Computed values

Task: estimate the LAK on r2SCAN geometries result for a Zn atom (neighbours O at 1.95, 1.96 and 2.03 Å; H at 1.63 Å; nearest metal Ga at 2.90 Å; 1.63 Å from the defect) at an O vacancy holding one H (charge -1; as H on metal; the missing O was bonded to 1 In and 2 Zn; nearest metals Zn at 1.8 Å, Zn at 2.0 Å, In at 2.1 Å, In at 3.3 Å and Ga at 3.4 Å) in amorphous In-Ga-Zn oxide (In:Ga:Zn = 3:1:2) (remark: such values missed their lab check; a learned potential made the glass; it may ionize in a larger cell; metals trap two of the electrons, and in HSE06 such forms are almost never as stable as charge +1).
Answer: zinc-67 quadrupolar coupling C_Q 9.4 MHz and quadrupole asymmetry parameter η 0.54

Q: What does LAK on r2SCAN geometries give for a Zn atom (bonded to 4 O; 2.99 Å from the defect) at an O vacancy holding one H (charge -1; as H on metal; the missing O was bonded to 2 Ga and 1 Zn; nearest metals Ga at 1.8 Å, Ga at 1.8 Å, Zn at 2.4 Å, Zn at 3.0 Å and Zn at 3.3 Å) in amorphous gallium zinc oxide with an atomic Ga:Zn ratio of 1:1 (remark: such values missed their lab check; a learned potential made the glass; metals trap two of the electrons)?
A: The zinc-67 quadrupolar coupling C_Q is 19.3 MHz.

Q: What does LAK on r2SCAN geometries give for a Zn atom (bonded to 4 O; 3.38 Å from the defect) at an O vacancy holding two H (charge 0; as two H on metals; the missing O was bonded to 3 Ga and 1 Zn; nearest metals Ga at 1.7 Å, Ga at 2.0 Å, Ga at 2.4 Å, Zn at 2.7 Å and Ga at 3.5 Å) in In-Ga-Zn oxide (amorphous, 1:4:1 metal atomic ratio) (remark: such values missed their lab check; a learned potential made the glass)?
A: The zinc-67 quadrupolar coupling C_Q is -24.3 MHz.

Q: What does HSE06 on r2SCAN geometries give for a Zn atom (bonded to 4 O at 1.93 to 2.09 Å) (the lower in coupling of 2 such) in In-Ga-Zn oxide (amorphous, 1:1:4 metal atomic ratio) (defect-free, melt-quenched sample 6) (remark: such values missed their lab check; a learned potential made the glass)?
A: The zinc-67 quadrupolar coupling C_Q is -20.4 MHz.

Task: estimate the HSE06 on r2SCAN geometries result for a Zn atom (bonded to 5 O at 2.01 to 2.28 Å) in In-Ga-Zn oxide (amorphous, 1:1:2 metal atomic ratio) (defect-free, melt-quenched sample 8) (remark: such values missed their lab check; a learned potential made the glass).
Answer: zinc-67 quadrupolar coupling C_Q 7.8 MHz

Task: estimate the HSE06 on r2SCAN geometries result for a Zn atom (bonded to 4 O; 3.87 Å from the defect) at an O vacancy (charge 0; the missing O was bonded to 2 Ga and 1 Zn; nearest metals Ga at 1.2 Å, Ga at 1.5 Å, Zn at 2.7 Å, Ga at 3.5 Å and Zn at 3.6 Å) in amorphous Ga-Zn oxide (Ga:Zn = 2:1) (remark: such values missed their lab check; a learned potential made the glass; includes a lasting rearrangement of the glass).
Answer: zinc-67 quadrupolar coupling C_Q 27.9 MHz

Q: What does r2SCAN give for a Zn atom (with a share of the trapped electrons; neighbours O at 1.93, 1.97 and 2.16 Å; nearest metal Zn at 2.38 Å; 1.95 Å from the defect) at an O vacancy (charge 0; the missing O was bonded to 5 Zn; nearest metals Zn at 1.9 Å, Zn at 2.0 Å, Zn at 2.1 Å, Zn at 2.4 Å and Zn at 2.6 Å) in amorphous Ga-Zn oxide (Ga:Zn = 1:5) (remark: such values missed their lab check; a learned potential made the glass)?
A: The zinc-67 quadrupolar coupling C_Q is 23.2 MHz and the quadrupole asymmetry parameter η is 0.46.

Q: What does HSE06 on r2SCAN geometries give for a Zn atom (bonded to 4 O; 3.90 Å from the defect) at interstitial H (charge -1; as a hydroxyl; nearest metals Zn at 2.4 Å, Zn at 2.4 Å, Zn at 2.7 Å, Zn at 2.7 Å and Zn at 3.0 Å) in amorphous indium zinc oxide with an atomic In:Zn ratio of 1:5 (remark: such values missed their lab check; a learned potential made the glass; it may ionize in a larger cell; metals trap two of the electrons, and in HSE06 such forms are almost never as stable as charge +1; includes a lasting rearrangement of the glass)?
A: The zinc-67 quadrupolar coupling C_Q is 19.9 MHz.

Task: estimate the r2SCAN result for a Zn atom (bonded to 4 O; 2.42 Å from the defect) at interstitial H (charge -1; as a hydroxyl; nearest metals Zn at 2.4 Å, Zn at 2.4 Å, Zn at 2.7 Å, Zn at 2.9 Å and Ga at 3.3 Å) in amorphous gallium zinc oxide with an atomic Ga:Zn ratio of 1:2 (remark: such values missed their lab check; a learned potential made the glass; metals trap two of the electrons, and in HSE06 such forms are almost never as stable as charge +1; includes a lasting rearrangement of the glass).
Answer: zinc-67 quadrupolar coupling C_Q 16.9 MHz and quadrupole asymmetry parameter η 0.27

Q: What does LAK on r2SCAN geometries give for a Zn atom (bonded to 4 O; 3.10 Å from the defect) at two interstitial H from a split H2 (charge 0; as one H on metal and a hydroxyl; the metals nearest to either H are Zn at 1.6 Å, Zn at 1.7 Å, In at 2.6 Å, Zn at 2.6 Å and In at 2.6 Å) in amorphous indium zinc oxide with an atomic In:Zn ratio of 2:1 (remark: such values missed their lab check; a learned potential made the glass; the sign means little, as η is near 1)?
A: The zinc-67 quadrupolar coupling C_Q is -10.6 MHz.

Task: estimate the HSE06 on r2SCAN geometries result for a Zn atom (with a share of the trapped electrons; neighbours O at 2.01, 2.07 and 2.07 Å; nearest metal Ga at 2.40 Å; 1.41 Å from the defect) at an O vacancy with one H 3.6 Å away (charge -1; as H on metal; the missing O was bonded to 2 In and 1 Zn; the metals nearest to the vacant site are Zn at 1.4 Å, Ga at 1.5 Å, In at 2.4 Å, Zn at 2.9 Å and Zn at 3.5 Å) in a-InGaZnO$_4$ obtained at a quenching rate of 3 K ps⁻¹ (remark: such values missed their lab check; a learned potential made the glass; metals trap two of the electrons, and in HSE06 such forms are almost never as stable as charge +1).
Answer: zinc-67 quadrupolar coupling C_Q -26.3 MHz and quadrupole asymmetry parameter η 0.48

Task: estimate the r2SCAN result for a Zn atom (bonded to 4 O at 1.89 to 2.04 Å) in amorphous In-Ga-Zn oxide (In:Ga:Zn = 5:1:6) (defect-free, quenched sample 7) (remark: such values missed their lab check; a learned potential made the glass).
Answer: zinc-67 quadrupolar coupling C_Q 20.6 MHz and quadrupole asymmetry parameter η 0.72

Task: estimate the r2SCAN result for a Zn atom (bonded to 4 O at 1.87 to 1.98 Å) in In-Ga-Zn oxide (amorphous, 3:1:1 metal atomic ratio) (defect-free, melt-quenched sample 8) (remark: such values missed their lab check; a learned potential made the glass).
Answer: zinc-67 quadrupolar coupling C_Q -14.7 MHz and quadrupole asymmetry parameter η 0.50

Q: What does LAK on r2SCAN geometries give for a Zn atom (bonded to 3 O; to 4 O without the defect; 3.04 Å from the defect) at interstitial H (charge -1; as a hydroxyl; nearest metals Zn at 2.4 Å, Zn at 2.9 Å, In at 2.9 Å, Zn at 2.9 Å and In at 3.0 Å) in amorphous In-Zn oxide (In:Zn = 1:3) (remark: such values missed their lab check; a learned potential made the glass; it may ionize in a larger cell; metals trap two of the electrons, and in HSE06 such forms are almost never as stable as charge +1; includes a lasting rearrangement of the glass)?
A: The zinc-67 quadrupolar coupling C_Q is 53.4 MHz.

Q: What does LAK on r2SCAN geometries give for a Zn atom (neighbours O at 1.87, 1.93 and 2.15 Å; H at 1.54 Å; nearest metal Zn at 2.83 Å; 1.54 Å from the defect) at an O vacancy with one H 3.6 Å away (charge -1; as H on metal; the missing O was bonded to 1 In and 3 Zn; the metals nearest to the vacant site are In at 2.0 Å, Zn at 2.1 Å, In at 2.4 Å, In at 2.6 Å and Zn at 3.1 Å) in amorphous indium zinc oxide with an atomic In:Zn ratio of 1:1 (remark: such values missed their lab check; a learned potential made the glass; it may ionize in a larger cell; metals trap two of the electrons, and in HSE06 such forms are almost never as stable as charge +1)?
A: The zinc-67 quadrupolar coupling C_Q is 37.2 MHz and the quadrupole asymmetry parameter η is 0.59.

Task: estimate the LAK on r2SCAN geometries result for a Zn atom (neighbours O at 1.93, 2.01, 2.04, 2.16 and 2.26 Å; nearest metal Zn at 2.84 Å; 2.36 Å from the defect) at interstitial H (charge +1; as a hydroxyl; nearest metals Zn at 2.4 Å, In at 2.6 Å, Zn at 2.7 Å, In at 2.7 Å and In at 2.8 Å) in amorphous indium zinc oxide with an atomic In:Zn ratio of 5:1 (remark: such values missed their lab check; a learned potential made the glass).
Answer: zinc-67 quadrupolar coupling C_Q -17.3 MHz and quadrupole asymmetry parameter η 0.39